Calculated properties

Calculations on tetragonal HfPdAg [I4mm] (-1% strain applied along the [110] axis) with vdW-DF2 yield an atomic volume of 19 Å3/atom. Calculations on rhombohedral NbSn2S3Se3 [R3] (at a pressure of 2 GPa) with rev-vdW-DF2 yield an atomic volume of 23 Å3/atom. With PET-OMat-S (machine-learned potential), we obtain for cubic Cu3IrCd8 [Pm-3m] a formation energy per atom of 0.1 eV/atom. Calculations on tetragonal CaAgF4 [I4/mcm] with SevenNet-l3i5 (machine-learned potential) yield a formation energy per atom of -2.6 eV/atom. Calculations on rhombohedral ZrTiSnS6 [R3] with rev-vdW-DF2 (remark: doubtful: the gap is so narrow that the bands may be inverted) yield a harmonic mean of the directional hole effective masses of 0.644 m0. With HSE06, we obtain for Ag2CdCa3Ga2S8 [P1] (at 8 GPa) a theoretical bandgap energy of 3.0 eV. With PBEsol, we obtain for tetragonal SrFeAlSe4 [P4/nbm] a density of states within about 0.4 eV of the Fermi energy of 0.433 states/eV per atom, a near-EF spin polarization of -9.68 %, a highest spin magnetic moment among all atomic sites of 3.453 μ_B, a magneto-crystalline anisotropy energy per atom (positive values indicate an easy axis) of -0.173 meV per atom, a MAE density (easy axis if positive) of -1.084 MJ/m³ and a μ_orb of the most magnetic element of 0.069 μ_B. Calculations on LaAuCu4 [F-43m] with MACE-MPA-0 (machine-learned potential) yield a GH of 30.00 GPa, an aggregate Young's modulus Y (VRH) of 81.15 GPa, a stiffness matrix element C11 of 125.7 GPa, a stiffness matrix element C12 of 74.57 GPa, a stiffness matrix element C44 of 33.38 GPa and a ν (Hill average) of 0.352.